Computed values

- NiRaO3 (No. 166): HSE06 calculated E_gap 1.60 eV
- marcasite FeTe2: DD-r2SCANH with spin-orbit coupling calculated E_gap 0.75 eV [observed: band gap = 0.92 eV (marcasite, polycrystal, thermal gap, from data above 600 K)]
- (NH4)3RbGe4Br12 (P1): HSE06 calculated E_gap 2.21 eV
- Fe4SrRbP4 (No. 123): r²SCAN calculated E_gap 0.00 eV
- Ga2CuAgSe4 (No. 82): DD-r2SCANH with spin-orbit coupling calculated E_gap 1.24 eV
- Ba2SrWO6 (I4/m): HSE06 calculated E_gap 4.44 eV
- TiNa2TeSe2 (No. 12): r2SCAN+rVV10 calculated E_gap 0.48 eV
- ReW4N3 (No. 156): r²SCAN calculated E_gap 0.00 eV